Calculated properties

Within LAK on r2SCAN geometries, a Ga atom (bonded to 4 O; 3.25 Å from the defect) at interstitial H (charge -1; as a hydroxyl; nearest metals Ga at 2.4 Å, Zn at 2.6 Å, In at 2.6 Å, Ga at 3.0 Å and Ga at 3.1 Å) in amorphous InGaZnO4 of low density (4.75 g/cm³) (remark: such values missed their lab check; a learned potential made the glass; metals trap two of the electrons, and in HSE06 such forms are almost never as stable as charge +1; includes a lasting rearrangement of the glass) is found to have a quadrupole coupling C_Q of ⁷¹Ga of 28.2 MHz.